First-principles data

According to optB88-vdW on rev-vdW-DF2 geometries, an ordered monolayer of the phosphonic acid C7H9O3P (R-PO(OH)2 → RPO3H* + ½ H2, R = benzyl) on bare W(110) substrate (remark: not checked against measurements; a small difference, which magnifies errors) has a ΔE per added molecule (3.54 → 4.04 molecules/nm², ΔE < 0 favorable) of -3.7 eV and a ΔE per added molecule (4.04 → 4.72 molecules/nm², ΔE < 0 favorable) of -2.8 eV.

According to HSE06 ΔSCF on r²SCAN geometries, an O atom (neighbours Ga at 1.88 Å (which has 5 O), In at 2.16 Å (5 O), In at 2.20 Å (5 O), Ga at 2.20 Å (5 O); 1.39 Å from the defect) at an O vacancy (charge 0; the missing O was bonded to 2 In and 2 Ga; nearest metals In at 1.8 Å, Ga at 2.1 Å, Ga at 2.1 Å, In at 2.6 Å and Ga at 3.3 Å) in amorphous In-Ga-O with In:Ga = 1:2 (remark: not checked against measurements; a learned potential made the glass) has an O 1s XPS binding energy shift vs. the mean over O atoms in the defect-free film of 0.21 eV.

At the r²SCAN+rVV10 level, a ferroelectric Pca2_1 ZrO2(001) film sandwiched between Mo(110) electrodes under short-circuit conditions (8 cation planes thick, bcc Mo strained to fit the film, abrupt single-domain model, polarization counted from cubic fluorite, with 1/2 H added for each outermost cation at its top interface, polarized toward the top interface) (remark: not checked against measurements) shows a Φn(top interface) − Φn(stoichiometric top interface) of -0.07 eV.

At the r²SCAN+rVV10//rev-vdW-DF2 level, NH3(ads) on Ir(211) with an initial acetylacetonate coverage of 1.6 per nm² (1.82 nm² cell, acac: acetylacetonate) (remark: the same calculation in rev-vdW-DF2 missed its lab check on clean surfaces; the layer rearranges into a lower form than its reference; the search may have missed a lower arrangement of the layer) shows an adsorption energy, with more negative values meaning stronger binding of -1.62 eV.

At the r²SCAN+rVV10 level, polar Pca2₁ HfO2 with cation-site fractions of 6.25% Al and 3.12% W (no applied stress, random alloy modelled by one Hf29Al2WO64 SQS, single-domain, axis convention: 1 the longest axis, 3 parallel to P on the fluorite-referenced branch) (remark: not checked against measurements; uncertain, as one strain is very soft) shows a piezoelectric modulus d33 of -2.2 pm/V, a piezoelectric modulus d31 of -6.4 pm/V, a piezoelectric modulus d32 of -1.8 pm/V, a piezoelectric modulus d15 of -5.4 pm/V and a piezoelectric modulus d24 of 7.4 pm/V.

According to rev-vdW-DF2, the band of the O-H stretch of hydrogen-bonded OH bonded to Si (3 modes per cell) at the reacting site before the step O-H* + HfCl4 → O-HfCl3* + HCl on β-Si3N4(0001) with 6.0 OH and 6.0 NH per nm² (1.5 nm² cell) has a mean bond distance of the stretching bonds of 0.984 Å.

According to RPBE on r²SCAN geometries, Ga migration by the vacancy mechanism in RuAl [Pm-3m] (on Ru's site, paired with a vacancy of Ru) (remark: not checked against measurements; an upper bound; activation energies built on it missed their lab check) has a migration barrier in all three dimensions of 2.28 eV and a maximum saddle-point energy of the dopant-moving jumps, with the lowest dopant–vacancy pair as zero of 2.01 eV.

According to DD-r²SCAN, a substitutional W dopant in diamond (carbon) (μ_tot(q = +2) = 0 μB, μ_tot(q = +1) = 1 μB) (remark: such values missed their lab check) has a Franck–Condon relaxation energy in charge state +2 after a vertical transition from charge state +1 of 0.87 eV, a dimensionless Huang–Rhys coupling constant S for the defect relaxing in charge state +2 from its charge +1 geometry of 28, a 1D effective phonon energy ħΩ, charge +2, +2/+1 CCD of 31 meV, a Franck–Condon relaxation energy in charge state +1 after a vertical transition from charge state +2 of 0.91 eV, a dimensionless Huang–Rhys coupling constant S for the defect relaxing in charge state +1 from its charge +2 geometry of 40 and a 1D effective phonon energy ħΩ, charge +1, +2/+1 CCD of 23 meV.

According to hybrid DFT (HSE06), a vanadium-on-Si substitution in sinoite (disilicon dinitride oxide) (μ_tot(q = 0) = 1 μB, μ_tot(q = -1) = 2 μB) (remark: such barriers missed their lab check, and real ones can be far lower) has a classical barrier for electron capture at charge state 0 (configuration-coordinate diagram) of 1.61 eV, an activation barrier for capture of an electron at charge 0, Marcus model of 1.49 eV, a classical thermal barrier for hole capture from the 1D configuration-coordinate model, starting charge state -1 of 1.58 eV and a nonradiative hole capture barrier in the Marcus approximation, charge state -1 before capture of 1.46 eV.

At the transition-state theory on r²SCAN+rVV10 level, the reaction B(C2H5)3(g) + H* → B(C2H5)2* + C2H6(g) (exchange with a surface group; the molecule's C atom bonds to the surface group's H atom, and the rest of the molecule stays on the surface) at a surface Al atom on H-covered AlN(0001) surface (0.75 ML H (per top-layer atom), cell area 1.00 nm²) (remark: not checked against measurements) shows a base-10 log of the elementary-step rate constant, in s⁻¹, from the adsorbed initial state at 1100 °C of 7.7, a base-10 log of the elementary-step rate constant, in s⁻¹, from the adsorbed initial state at 1350 °C of 8.5 and a base-10 log of the elementary-step rate constant, in s⁻¹, from the adsorbed initial state at 1600 °C of 9.0.

According to rev-vdW-DF2, the reaction CH3CH(CH2)CH3* → CH3C(CH2)CH3* + H* on Al-terminated θ-CuAl2(001) precovered with 2.7 (Cp) per nm² (simulation cell of 1.83 nm² in the surface plane) (remark: the layer rearranges into a higher form than its reference, and a lower one may exist) has a TS C···H distance (bond cleavage) of 1.98 Å, an abs(ν_imag) at the TS, rigid slab of 351 cm-1, a Q_ads^TS (Bader, net) of -0.78 e and a ΔE_ZPE‡ for the forward reaction of -0.16 eV.

At the DFT (r2SCAN) level, a Zn atom (bonded to 4 O; 3.36 Å from the defect) at an O vacancy (charge +2; the missing O was bonded to 2 Ga and 1 Zn; nearest metals Zn at 2.8 Å, Ga at 2.9 Å, Ga at 3.0 Å, Zn at 3.0 Å and Ga at 3.3 Å) in amorphous Ga-Zn oxide (Ga:Zn = 1:2) (remark: such values missed their lab check; a learned potential made the glass; includes a lasting rearrangement of the glass) shows an electric quadrupole interaction constant C_Q(⁶⁷Zn) of 24.9 MHz and an asymmetry parameter of the nuclear quadrupole interaction of 0.40.

At the optB88-vdW//rev-vdW-DF2 level, SiH3Cl(ads) → SiH3(ads) + Cl(ads) on Si-terminated NbSi2(10-12), CH3O-precovered at 7.8 nm⁻² (simulation cell of 1.53 nm² in the surface plane) (remark: the same calculation in rev-vdW-DF2 missed its lab check on clean surfaces' barriers; the surface itself rearranges; an adsorbed state may be short-lived; it may split as it lands; the saddle has no imaginary mode on a rigid slab; the layer rearranges into a higher form than its reference, and a lower one may exist; the barrier may be too low, as DFT didn't follow the whole path) shows an intrinsic activation energy of the surface step, from the adsorbed reactant of 2.01 eV.

At the LDA on r²SCAN+rVV10 geometries level, a substrate-free ZrO2 film with a thickness of 2 cation layers, cut parallel to the (010) plane of the polar Pca21 crystal (polar axis: c, adsorbates: none) (remark: not checked against measurements; it may have no barrier to the lower form; only metastable) shows a surface energy (mean of both faces) of 1.8 J m⁻² and a total energy relative to the bulk m-phase (P21/c) of 1519.1 meV per cation.

According to DFT (PBEsol), a 3-atom Nb cluster on bare rutile TiO2(110) (lowest form found, unreacted with the surface) (remark: the same calculation in r2SCAN+rVV10 missed its lab check; rests on an intact structure that is metastable against reacting with the surface; depends on the slab's thickness) has an E_form per atom (vs. bulk metal) of 1.72 eV.

According to PBEsol on rescaled r²SCAN geometries, the C-N pair (C off-centre on a vacant Ni site and N off-centre on a vacant Ni site) in nickel monosilicide [Pnma] (MnP prototype, 96 atoms in the defect-free supercell) (remark: not checked against measurements; may include binding to the vacancies beside the guests; the two sharing one site, which wasn't tried, may be lower; the interaction reaches far, so further shells and periodic images may matter) has a maximum binding energy among the configurations examined (attraction positive) of 1.165 eV.

According to DFT (r2SCAN), Pd2Al3 [P-3m1] (D513, (10-11) plane sheared toward [-12-10], other stresses relaxed) (remark: the indices depend on the axes' setting, which may be turned 180° about c from the usual one; past the first instability in r2SCAN) has a Pd-Al bond length (most elongated bond of this type) under a shear strain of 24.5% of 2.899 Å, a Pd-Al bond length (most elongated bond of this type) under a shear strain of 25.7% of 2.925 Å, a Pd-Al bond length (most elongated bond of this type) under a shear strain of 28% of 2.974 Å and a Pd-Al bond length (most elongated bond of this type) under a shear strain of 31.5% of 3.053 Å.

At the hybrid DFT (HSE06) level, tin on the indium site with added fluorine near the interface of a-HfO2 on a-In2O3 (at a depth of 6.6 Å in amorphous In2O3 from interface 1) (remark: one site in one model; a metastable level; the glass itself may hold the carrier; the passivant doesn't stay bonded at the defect; includes a wider rearrangement of the stack; this method missed its lab check) shows a (+1/0) charge transition level above the a-In2O3 VBM of 1.37 eV.

According to hybrid DFT (HSE06), a N-on-O substitution next to a Si-on-Y substitution in bixbyite yttria (charge +3, spin 1/2, on the Y site with 6 O at a mean 2.28 Å, about C1 symmetry, nucleus: O with 3 Y at 2.17 to 2.19 Å, 2.99 Å from the atom with the most spin) has a p contribution to the site's PAW-sphere spin magnetisation of 0.020 electrons.

According to optB88-vdW on rev-vdW-DF2 geometries, an ordered monolayer of the alcohol C10H5F17O (R-OH → RO* + ½ H2, R = 1H,1H,2H,2H-perfluorodecyl) on bare Ta(110) substrate (remark: not checked against measurements; a small difference, which magnifies errors) has a ΔE per added molecule (2.61 → 3.26 molecules/nm², ΔE < 0 favorable) of -3.8 eV and a ΔE per added molecule (3.26 → 3.72 molecules/nm², ΔE < 0 favorable) of -2.6 eV.

According to RPBE on rescaled PBEsol geometries, a free-standing 1.47 nm diameter [111] nanowire of CoAl [Pm-3m] (74 atoms per repeat, as Al37Co37) (remark: functionals differ widely on its moments) has a highest atom-resolved magnetic moment of 0.77 μB, an algebraically smallest magnetic moment on any atom (largest moment defined as positive) of -0.04 μB and a signed sum of atomic magnetic moments in the 74-atom cell of 12.98 μB.

At the r²SCAN+rVV10//rev-vdW-DF2 level, adsorbed CH3C(O)CHC(CH2)O on the Al/Cu-terminated (001) facet of the η2 phase of CuAl (lattice parameters a > c > b) (remark: the same calculation in rev-vdW-DF2 missed its lab check) shows a formation energy referenced to gas-phase CH4, H2O and H2 of 3.28 eV.

According to LAK on r²SCAN geometries, an O atom (bonded to 2 In and 2 Zn; 3.15 Å from the defect) at interstitial H (charge -1; as a hydroxyl; nearest metals Zn at 2.3 Å, In at 2.4 Å, Zn at 2.5 Å, Zn at 2.6 Å and In at 3.1 Å) in amorphous In-Zn-O with In:Zn = 1:2 (remark: such values missed their lab check; a learned potential made the glass; it may ionize in a larger cell; metals trap two of the electrons, and in HSE06 such forms are almost never as stable as charge +1; includes a lasting rearrangement of the glass; the sign means little, as η is near 1) has a ¹⁷O C_Q of 2.12 MHz.

At the HSE06 on r²SCAN+rVV10 geometries level, a perovskite superlattice with CaTiO3 and CaZrO3 layered parallel to the (111) plane (layers alternately 2 and 2 cation planes thick, stress-free, Pc space group) (remark: not checked against measurements) shows a calculated band-gap energy of 4.4 eV.